Calculated properties

| Crystal | Symmetry | Case | Theory | Remark | Result |
|---|---|---|---|---|---|
| ordered Hf$_{0.5}$Zr$_{0.5}$O$_2$ | Pc | W$_{\mathrm{Hf}}$–V$_{\mathrm{Hf}}$, ordered alloy structure | HSE06 | the host may rearrange around W_Hf–v_Hf(+1); W_Hf–v_Hf can rearrange into a lower defect; a level of W_Hf–v_Hf may be missing | metastable transition level above valence band (+1/0) 1.64 eV; metastable transition level below conduction band (+1/0) 3.95 eV |
| anatase TiO$_2$ | I4$_1$/amd | Mg$_{\mathrm{Ti}}$–Mg$_{\mathrm{Ti}}$ | HSE06 | - | metastable transition level above valence band (-2/-3) 1.75 eV; metastable transition level below conduction band (-2/-3) 1.89 eV; metastable transition level above valence band (-3/-4) 1.19 eV; metastable transition level below conduction band (-3/-4) 2.45 eV |
| rutile GeO$_2$ | P4$_2$/mnm | N$_{\mathrm{O}}$–V$_{\mathrm{O}}$ | r²SCAN | N_O–v_O(+4) may not be converged | metastable transition level above valence band (+4/+3) -0.63 eV |
| baddeleyite-type HfO$_2$ | - | In$_{\mathrm{Hf}}$–Cu$_{\mathrm{i}}$ | HSE06 | the host may rearrange around In_Hf–Cu_i(-2) | metastable transition level above valence band (-1/-2) 4.76 eV; metastable transition level below conduction band (-1/-2) 0.93 eV |